r²SCAN predicts that tetragonal TcIr3PtBe3 (I4/mmm) has a formation energy of -0.58 eV per atom.